Simulation summary

Calculations on MgNb2Ni3 (P4/mmm) with r2SCAN+rVV10 yield an average DOS within approximately ±0.2 eV of the Fermi level of 0.680 states/eV per atom.

Calculations on Al2Ta (Cmmm) with HSE yield an average DOS within approximately ±0.2 eV of the Fermi level of 0.340 states/eV per atom.

With TPSS, we obtain for MoTa4 (R-3m) (+2.25% uniaxial strain parallel to [11-20]) an average DOS within approximately ±0.2 eV of the Fermi level of 1.077 states/eV per atom.

Calculations on Al2CuPt2 (P3m1) (lattice fixed to that of Ni2CuAl2) with LDA yield an average DOS within approximately ±0.2 eV of the Fermi level of 0.388 states/eV per atom.